Computed values

| compound | symmetry | functional | remark | magnetization M [μB per atom] |
|---|---|---|---|---|
| LuMnC | P42/mmc | DFT (PBEsol) | - | 0.0 |
| Ge2SiP4 | Pbam | r2SCAN+rVV10 | - | 0.0 |
| ScHf(CN2)2N | P1 | r2SCAN+rVV10 | - | 0.0 |
| Ga3ZrO6 | P21/c | r2SCAN meta-GGA | - | 0.0 |
| NbFeB2 | Pnma | DFT (PBEsol) | - | 0.0 |
| Fe4Co3NiSi16 | P4/mmm | r2SCAN meta-GGA | - | 0.0 |
| NaReSiO6 | C2/c | r2SCAN meta-GGA | - | 0.0 |
| Ni3GeS5 | P21/m | r2SCAN+rVV10 | - | 0.1 |
| SnGe2Sb | P21/m | r2SCAN+rVV10 | - | 0.0 |
| CoNiPt2 | P4/mmm | r2SCAN meta-GGA | - | 0.9 |
| Mg2CoCu3 | P-43m | r2SCAN meta-GGA | the magnetic order is undecided | 0.0 |
| K3Cu2F9 | R-3c | r2SCAN meta-GGA | - | 0.0 |
| Sc4MnCo6Si | P-3m1 | r2SCAN+rVV10 | the magnetic order is undecided | 0.0 |
| Ni3TiTe5 | P63mc | r2SCAN+rVV10 | the magnetic order is undecided | 0.0 |
| WMo2C3 | P-62m | r2SCAN meta-GGA | - | 0.0 |
| La2PtO5 | P-1 | r2SCAN meta-GGA | - | 0.0 |
| Ge2NbO6 | P-1 | r2SCAN meta-GGA | - | 0.0 |
| Y2Si5 | R-3m | r2SCAN meta-GGA | - | 0.0 |
| Pd2C | Pnnm | r2SCAN meta-GGA | - | 0.0 |
| Be2IrO4 | I-42d | r2SCAN meta-GGA | - | 0.0 |
| ThVO4 | Cmc21 | HSE06 hybrid DFT | - | 0.0 |
| V2Mn3Al | P-3m1 | r2SCAN meta-GGA | - | 0.7 |
| Cs4(CN)Cl3 | Aem2 | r2SCAN meta-GGA | - | 0.0 |
| Cu3Ru2Ta2O12 | Pn-3 | r2SCAN+U | the magnetic order is undecided | 0.1 |
| Li2Zn3P2H2 | P212121 | r2SCAN meta-GGA | - | 0.0 |
| GaTaO3 | R3m | r2SCAN meta-GGA | - | 0.0 |
| CaAl2HfO6 | Pmn21 | r2SCAN meta-GGA | - | 0.0 |
| Cr7Ge | P4/mmm | r2SCAN meta-GGA | - | 0.2 |
| MnZrSe3 | Pnma | r2SCAN+rVV10 | - | 0.0 |
| BaPbCr2O5 | Pnma | r2SCAN+U | - | 0.0 |
| Ca2TaTe4 | Immm | r2SCAN meta-GGA | the magnetic order is undecided | 0.1 |
| Cu4HfO4 | P4122 | r2SCAN meta-GGA | - | 0.0 |